Crystal	System	Functional	Remark	Result
In-Ga-O in the amorphous phase (In:Ga at. ratio 1:1)	hydroxyl's O at interstitial H (charge +1)	LAK ΔSCF on r2SCAN geometries	a learned potential made the glass; some sites include a lasting rearrangement of the glass	scatter (1σ) of the core-level O 1s binding-energy shift (over 32 sites) 0.37 eV
GaN(10-10), with one NH2 on each top Ga and one H on each top N	etch step *Ga + *NH2 + HCl(g) → *Ga-Cl + NH3(g) (HCl turning NH2 into NH3; once the site has reacted with 1 HCl), 0.99 nm² cell	r2SCAN+rVV10	-	highest occupied level of the slab (before the step, relative to vacuum) -5.65 eV; lowest unoccupied level of the slab (before the step, relative to vacuum) -3.08 eV